{"compound": "FeSi-type RuSi", "space_group": "P213", "system": "interstitial Mn", "method": "r2SCAN meta-GGA", "remark": "a lower state may be missing", "no. of unpaired electrons for defect charge +3": 0.0, "no. of unpaired electrons for defect charge -1": 4, "local magnetic moment on the Mn atom in charge state -1, within its PAW sphere [Bohr magnetons]": 1.28}
{"compound": "ordered Ga0.5Al0.5Sb", "space_group": "P-4m2, No. 115", "system": "K_Al, alloy with ordered site occupancies", "method": "r²SCAN+rVV10", "no. of unpaired electrons for defect charge 0": 0.0, "no. of unpaired electrons for defect charge -1": 1, "no. of unpaired electrons for defect charge -2": 0.0, "local magnetic moment on the K atom in charge state -1, within its PAW sphere [Bohr magnetons]": 0.01}
{"compound": "ordered Ga0.75Al0.25P", "space_group": "P-43m, No. 215", "system": "Sr_Ga, alloy with ordered site occupancies", "method": "r2SCAN meta-GGA", "remark": "the spin is unsure", "no. of unpaired electrons for defect charge +1": 2, "no. of unpaired electrons for defect charge 0": 1, "no. of unpaired electrons for defect charge -1": 0.0, "local magnetic moment on the Sr atom in charge state +1, within its PAW sphere [Bohr magnetons]": 0.13, "local magnetic moment on the Sr atom in charge state 0, within its PAW sphere [Bohr magnetons]": 0.04}
{"compound": "zinc-blende CdTe", "space_group": "F-43m", "system": "Ba on Cd's site", "method": "r²SCAN+rVV10", "no. of unpaired electrons for defect charge +1": 1, "no. of unpaired electrons for defect charge 0": 0.0}
{"compound": "ordered Mg0.5Zn0.5O", "space_group": "Pmc21, No. 26", "system": "Cr_Mg, alloy with ordered site occupancies", "method": "r2SCAN meta-GGA", "no. of unpaired electrons for defect charge +3": 1, "no. of unpaired electrons for defect charge +2": 2, "no. of unpaired electrons for defect charge +1": 3, "no. of unpaired electrons for defect charge 0": 4, "local magnetic moment on the Cr atom in charge state +3, within its PAW sphere [Bohr magnetons]": 1.03, "local magnetic moment on the Cr atom in charge state +2, within its PAW sphere [Bohr magnetons]": 1.78}
{"compound": "ZrSiO4", "space_group": "I41/amd", "system": "Ge on Zr's site", "method": "r2SCAN meta-GGA", "no. of unpaired electrons for defect charge +2": 0.0, "no. of unpaired electrons for defect charge +1": 1, "no. of unpaired electrons for defect charge 0": 0.0, "no. of unpaired electrons for defect charge -2": 0.0}
{"compound": "ferroelectric LiTaO3", "system": "Be_Ta", "method": "r2SCAN meta-GGA", "no. of unpaired electrons for defect charge +3": 0.0, "no. of unpaired electrons for defect charge +2": 1, "no. of unpaired electrons for defect charge +1": 0.0, "no. of unpaired electrons for defect charge 0": 1, "no. of unpaired electrons for defect charge -1": 0.0, "no. of unpaired electrons for defect charge -3": 0.0}
{"compound": "YAG (Y3Al5O12)", "space_group": "Ia-3d", "system": "Re on Al's site, on the 16a site with 6 O neighbours at a mean 1.92 Å", "method": "r2SCAN meta-GGA", "remark": "the spin is unsure", "no. of unpaired electrons for defect charge +4": 0.0, "no. of unpaired electrons for defect charge +3": 1, "no. of unpaired electrons for defect charge +2": 2, "no. of unpaired electrons for defect charge +1": 3, "no. of unpaired electrons for defect charge 0": 2, "no. of unpaired electrons for defect charge -1": 1}
{"compound": "Zn2SnO4", "space_group": "P4122", "system": "Ir on Zn's site, on the 4a site with 6 O neighbours at a mean 2.13 Å", "method": "r2SCAN meta-GGA", "remark": "the spin is unsure", "no. of unpaired electrons for defect charge +3": 2, "no. of unpaired electrons for defect charge +2": 1, "no. of unpaired electrons for defect charge +1": 0.0, "local magnetic moment on the Ir atom in charge state +3, within its PAW sphere [Bohr magnetons]": 1.05, "local magnetic moment on the Ir atom in charge state +2, within its PAW sphere [Bohr magnetons]": 0.67}
{"compound": "MgAl2O4 spinel", "system": "Mn_Mg", "method": "r2SCAN meta-GGA", "no. of unpaired electrons for defect charge +3": 2, "no. of unpaired electrons for defect charge +2": 3, "no. of unpaired electrons for defect charge +1": 4, "no. of unpaired electrons for defect charge 0": 5, "local magnetic moment on the Mn atom in charge state +3, within its PAW sphere [Bohr magnetons]": 1.79, "local magnetic moment on the Mn atom in charge state +2, within its PAW sphere [Bohr magnetons]": 2.80}
{"compound": "Si2CN4", "space_group": "Aea2, No. 41", "system": "Cr_i", "method": "r2SCAN meta-GGA", "remark": "a lower state may be missing", "no. of unpaired electrons for defect charge -4": 2, "local magnetic moment on the Cr atom in charge state +3, within its PAW sphere [Bohr magnetons]": 2.74, "local magnetic moment on the Cr atom in charge state +2, within its PAW sphere [Bohr magnetons]": 3.29, "local magnetic moment on the Cr atom in charge state 0, within its PAW sphere [Bohr magnetons]": 2.01, "local magnetic moment on the Cr atom in charge state -1, within its PAW sphere [Bohr magnetons]": 1.28, "local magnetic moment on the Cr atom in charge state -2, within its PAW sphere [Bohr magnetons]": 1.91}
{"compound": "ordered Ga0.25Al0.75P", "space_group": "P-43m, No. 215", "system": "Ru_i, alloy with ordered site occupancies", "method": "r2SCAN meta-GGA", "remark": "the spin is unsure; a lower state may be missing", "no. of unpaired electrons for defect charge +2": 0.0, "no. of unpaired electrons for defect charge +1": 1, "no. of unpaired electrons for defect charge 0": 2, "no. of unpaired electrons for defect charge -2": 0.0, "local magnetic moment on the Ru atom in charge state +1, within its PAW sphere [Bohr magnetons]": 0.71, "local magnetic moment on the Ru atom in charge state 0, within its PAW sphere [Bohr magnetons]": 1.39}
{"compound": "ordered In0.25Al0.75As", "space_group": "P-43m, No. 215", "system": "Sn_As, alloy with ordered site occupancies", "method": "r2SCAN meta-GGA", "remark": "the spin is unsure", "no. of unpaired electrons for defect charge 0": 1, "no. of unpaired electrons for defect charge -1": 0.0}
{"compound": "MgZn3Se4", "space_group": "P-43m", "system": "Pt on Mg's site, an ordered alloy", "method": "r2SCAN meta-GGA", "remark": "the spin is unsure", "no. of unpaired electrons for defect charge 0": 2, "no. of unpaired electrons for defect charge -1": 1, "no. of unpaired electrons for defect charge -2": 0.0, "local magnetic moment on the Pt atom in charge state 0, within its PAW sphere [Bohr magnetons]": 0.96, "local magnetic moment on the Pt atom in charge state -1, within its PAW sphere [Bohr magnetons]": 0.56}
{"compound": "zinc-blende ZnS", "space_group": "F-43m", "system": "interstitial Ti", "method": "r2SCAN meta-GGA", "remark": "the spin is unsure; a lower state may be missing; the guest may have taken a host atom's site", "no. of unpaired electrons for defect charge 0": 2, "local magnetic moment on the Ti atom in charge state 0, within its PAW sphere [Bohr magnetons]": 1.54}
{"compound": "ordered Mg0.75Cd0.25Te", "space_group": "P-43m, No. 215", "system": "Ir_Cd, alloy with ordered site occupancies", "method": "r²SCAN+rVV10", "remark": "the spin is unsure", "no. of unpaired electrons for defect charge +2": 1, "no. of unpaired electrons for defect charge +1": 2, "no. of unpaired electrons for defect charge 0": 3, "no. of unpaired electrons for defect charge -1": 2, "local magnetic moment on the Ir atom in charge state +2, within its PAW sphere [Bohr magnetons]": 0.47, "local magnetic moment on the Ir atom in charge state +1, within its PAW sphere [Bohr magnetons]": 1.05}
{"compound": "tetragonal PbTiO3", "space_group": "P4mm", "system": "P on O's site, on the 2c site with 2 Ti neighbours at a mean 1.97 Å", "method": "r2SCAN meta-GGA", "no. of unpaired electrons for defect charge +7": 0.0, "no. of unpaired electrons for defect charge +6": 1, "no. of unpaired electrons for defect charge +5": 0.0, "no. of unpaired electrons for defect charge -1": 0.0, "local magnetic moment on the P atom in charge state +6, within its PAW sphere [Bohr magnetons]": 0.24}
{"compound": "ordered In0.5Al0.5P", "space_group": "P-4m2, No. 115", "system": "Be_Al", "method": "r2SCAN meta-GGA", "no. of unpaired electrons for defect charge 0": 1, "no. of unpaired electrons for defect charge -1": 0.0, "local magnetic moment on the Be atom in charge state 0, within its PAW sphere [Bohr magnetons]": 0.00}